atomic Cl adsorbed on fluorinated monoclinic HfO2(001), with 7.6 bridging F per nm² (coverage 0.95 per nm²) was studied in RPBE-D3//r2SCAN+rVV10 (remark: not checked against measurements; one of several forms of this termination; the surface is metastable, as it has a lower form), where its adsorption energy (negative if bound) equals -0.96 eV and its adsorption energy (against half a free Cl2 molecule) equals 0.34 eV.
N2H4 adsorbed on Ir(111) precovered with 7.8 F per nm² (1.03 nm² cell) was studied in RPBE//rev-vdW-DF2 (remark: the same calculation in rev-vdW-DF2 missed its lab check on clean surfaces), where its adsorption energy (negative if bound) equals -2.65 eV and its change in adsorption energy from the clean surface (positive if weaker) equals -1.91 eV.
Mo((CH3)3CN)2(N(CH3)2)2 adsorbed on Mo(110) precovered with 11.4 Si per nm² (A = 1.75 nm²) was studied in RPBE//rev-vdW-DF2 (remark: the same calculation in rev-vdW-DF2 missed its lab check on clean surfaces; the surface itself rearranges), where its adsorption energy (negative if bound) equals 1.02 eV and its change in adsorption energy from the clean surface (positive if weaker) equals 1.45 eV.
acetic acid adsorbed on amorphous SiO2 with 4.1 F per nm² (coverage 0.69 per nm², intact) was studied in RPBE-D3//r2SCAN+rVV10 (remark: not checked against measurements; one small patch, and a learned potential made the glass; the surface is metastable, as it has a lower form), where its adsorption energy (negative if bound) equals -0.39 eV.